Computed values

[GGA-PBEsol] Zr2AuGa in Pmmm: bulk modulus = 131 GPa
[PET-MAD-S 1.6 (machine-learned potential)] TiV3In2C2 in P3m1 (remark: without LO-TO splitting): highest zone-center phonon = 659 cm⁻¹
[GGA-PBEsol] monoclinic SrCaBi₂B₂S₈ in Cm, monoclinic (remark: doubtful: the cell and its end members may not have kept one structure): energy of mixing from SrBiBS4 and CaBiBS4 in the C2/m structure = 6.826 meV/atom
[GGA-PBEsol] tetragonal YZrZn₂ in P4/mmm, tetragonal: formation energy = -0.30 eV per atom
[GGA-PBEsol] monoclinic BeZn₄Se₄Te in Cm, monoclinic: shear modulus (Hill average) = 30.73 GPa, Young's modulus (Hill average) = 79.39 GPa, Poisson's ratio (Hill average) = 0.292, longitudinal speed of sound in a polycrystal = 4.419 km/s, transverse speed of sound in a polycrystal = 2.397 km/s
[r2SCAN+D3(BJ)] triclinic PN₂F₅ in P1, triclinic (remark: doubtful): electron effective mass = 3.14 electron masses
[GGA-PBEsol] tetragonal Ti₃WNi₂ in P4/mmm, tetragonal: elastic constant C33 = 244.8 GPa, elastic constant C44 = 57.29 GPa, Drude plasma energy (mean over directions) = 4.442 eV, Drude plasma energy (in the basal plane) = 4.701 eV, Drude plasma energy (along c) = 3.873 eV, resistivity times mean free path, ρλ (mean over directions) = 8.173 10⁻¹⁶ Ω m²
[WC] BaSr2MgO in P4/mmm: density of states within about 0.2 eV of the Fermi level = 0.549 states/eV per atom
[r²SCAN] cubic Sr₂AlAsO₆ in Fm-3m, cubic: lowest optical phonon at the zone centre (negative if imaginary) = 131.9 cm⁻¹, mean electronic relative permittivity = 3.790, long-wavelength refractive index (mean over directions) = 1.947, birefringence (extraordinary less ordinary index) = 0.000
[PET-OMat-S (machine-learned potential)] cubic GeSi₅N₈ in F-43m, cubic, -1.6% uniaxial strain along [111]: volume = 8.6 Å³ per atom
[DD-RSH-CAM] trigonal Mg₂HgZn₅Se₈ in P3m1, trigonal, +3% uniaxial strain along [11-20], other dimensions held: calculated band gap = 1.92 eV
[GGA-PBEsol] Ta2Sn in P63/mmc, on the lattice of Ta2Al (remark: without LO-TO splitting): highest zone-center phonon = 258 cm⁻¹